First-principles data

Hf4Zr2GaBi2 (Amm2, orthorhombic) | LAK (remark: doubtful: it includes the strain energy of another functional's geometry) | enthalpy of mixing ΔH_mix from the P-62m end members Hf6GaBi2 and Zr6GaBi2: -35.64 meV per atom